{"compound": "BaSi", "space_group": "Cmcm, orthorhombic", "system": "after r2SCAN structural relaxation, unit cell with c < a < b", "method": "PBEsol", "ballistic conductance per area (across the (001) plane) [×10¹⁵ S/m²]": 0.198, "ballistic conductance per area (across the (100) plane) [×10¹⁵ S/m²]": 0.103, "ballistic conductance per area (across the (010) plane) [×10¹⁵ S/m²]": 0.0717, "ballistic conductance per area (across the (110) plane) [×10¹⁵ S/m²]": 0.104, "ballistic conductance per area (across the (101) plane) [×10¹⁵ S/m²]": 0.170, "ballistic conductance per area (across the (011) plane) [×10¹⁵ S/m²]": 0.189}
{"compound": "ZrCoP", "space_group": "Pnma, orthorhombic", "system": "crystal structure from r2SCAN, cell edges b, a, c in order of increasing length", "method": "r²SCAN with spin–orbit coupling", "ballistic conductance per area (across the (001) plane) [×10¹⁵ S/m²]": 0.0558, "ballistic conductance per area (across the (100) plane) [×10¹⁵ S/m²]": 0.0458, "ballistic conductance per area (across the (010) plane) [×10¹⁵ S/m²]": 0.0713, "ballistic conductance per area (across the (110) plane) [×10¹⁵ S/m²]": 0.0667, "ballistic conductance per area (across the (101) plane) [×10¹⁵ S/m²]": 0.0537, "ballistic conductance per area (across the (011) plane) [×10¹⁵ S/m²]": 0.0689}